{"formula": "zinc-blende ZnSe", "xc": "HSE06", "calculated lowest direct bandgap [eV]": 2.48, "expt.": "band gap 2.8 eV (cubic)"}